With LDA+SOC, we obtain for CaYSbS [R3m, No. 160] a density of states within about 0.2 eV of the Fermi level of 0.117 states/eV per atom.

Calculations on MgCu6In [P-6m2] with DFT (PBEsol) yield a density of states within about 0.2 eV of the Fermi level of 0.319 states/eV per atom.

With DFT-LDA, we obtain for Cu3NCl2I [Pm] a density of states within about 0.2 eV of the Fermi level of 0.669 states/eV per atom, a spin polarisation near the Fermi level of -20.77 % and a largest spin moment on one atom of 0.235 μB.

Calculations on SrHgSn [P63mc, No. 186] with TASK yield a density of states within about 0.2 eV of the Fermi level of 0.042 states/eV per atom.

With WC, we obtain for CrMn2Pt [P4/mmm] (remark: doubtful: the run may have ended in a false, metastable or unconverged electronic or spin state) a density of states within about 0.2 eV of the Fermi level of 1.305 states/eV per atom, a mean Fermi velocity of 2.670 10⁵ m/s and a largest spin moment on one atom of 0.000 μB.

Calculations on Co4Al3Ge [P4/mmm, No. 123] with DFT (PBEsol) yield a density of states within about 0.2 eV of the Fermi level of 0.526 states/eV per atom, a spin polarisation near the Fermi level of 32.21 %, a shear modulus (Hill average) of 90.78 GPa, a Young's modulus (Hill average) of 235.2 GPa, an elastic constant C11 of 275.2 GPa and an elastic constant C12 of 150.7 GPa.

With optB88-vdW, we obtain for Ti [P6/mmm] (-0.75% uniaxial strain along [0001]) a density of states within about 0.2 eV of the Fermi level of 1.061 states/eV per atom, a mean Fermi velocity of 2.178 10⁵ m/s, an energy relative to the unstrained cell of 0.691 meV/atom and a uniaxial stress, positive in tension of -1.697 GPa.

Calculations on Nb3As [Pm-3n] with DFT-LDA yield a density of states within about 0.2 eV of the Fermi level of 0.552 states/eV per atom.

With HSE06 hybrid DFT, we obtain for WSnS2Se2 [P-3m1, No. 164] a density of states within about 0.2 eV of the Fermi level of 0.209 states/eV per atom.

Calculations on Ti2NiPd [P4mm, No. 99] with HSE06 hybrid DFT yield a density of states within about 0.2 eV of the Fermi level of 0.588 states/eV per atom and a mean Fermi velocity of 3.225 10⁵ m/s.

With HSEsol, we obtain for Co3PtNi2 [P3m1, No. 156] a density of states within about 0.2 eV of the Fermi level of 0.393 states/eV per atom, a spin polarisation near the Fermi level of -40.69 % and a largest spin moment on one atom of 2.180 μB.

With vdW-DF2, we obtain for MgHfRhGa [F-43m, No. 216] a density of states within about 0.2 eV of the Fermi level of 0.568 states/eV per atom and a mean Fermi velocity of 5.006 10⁵ m/s.